compound; symmetry; case; functional; lattice constant a [Å]; lattice constant c [Å]; mean distance from the doped site to its 12 nearest neighbours [Å]; change in volume per atom [%]
RuAu₄; R-3m; Pt dopant on a Ru site (PtRu), under +1.5% of biaxial strain in the (0001) plane ({111} on the underlying cubic axes), 25% Pt; PBE; 2.916; 35.37; 2.873; 0.197